Computed values

PBEsol predicts that SnTiPb2O6 in No. 25 (sheared by +5.4% between the [010] and [001] axes) has a total energy per atom referenced to zero strain of 5.846 meV per atom and a shear component of the stress tensor of 3.142 GPa.
PBEsol gives GaSc2N3 in No. 164 ((0001) plane strained biaxially by +1%) a total energy per atom referenced to zero strain of 3.007 meV per atom and a mean in-plane normal stress in the tension-positive convention of 4.828 GPa.